| compound | case | theory | remark | initial-state chemical shift of the Ga 1s binding energy from its mean in the defect-free film [eV] | initial-state Ga 1s core-level shift (CLS) from the same atom's binding energy in the pristine structure [eV] |
|---|---|---|---|---|---|
| low-density a-InGaZnO₄ model with ρ = 5.53 g·cm⁻³ | Ga atom (bonded to 4 O; 3.53 Å from the defect) at an O vacancy (charge +2; the missing O was bonded to 3 In and 1 Zn; nearest metals In at 2.2 Å, In at 2.4 Å, In at 2.8 Å, In at 3.3 Å and Zn at 3.5 Å) | r²SCAN | not checked against measurements; a learned potential made the glass; includes a lasting rearrangement of the glass; without the cell's charged background, about 0.2 eV higher per unit of positive charge; with the core hole its sign may differ | 0.23 | -0.01 |